DFT results

According to r2SCAN+rVV10, the reaction C8H18O3P* + H2O → OctPO3H2 + OH* at a full inhibitor layer of octylphosphonic acid (bound by OctPO3H2 + OH* → PC8H18O3* + H2O; 4.1 per nm²) on OH-terminated amorphous SiO₂ (4.1 OH nm⁻²) (simulation cell cross-section 1.45 nm²) (remark: one patch of a glass that a learned potential made; the reference surface relaxed to a lower form; the slab has a lower form) has a final-state (FS) bond length of the new O–Si bond of 1.65 Å.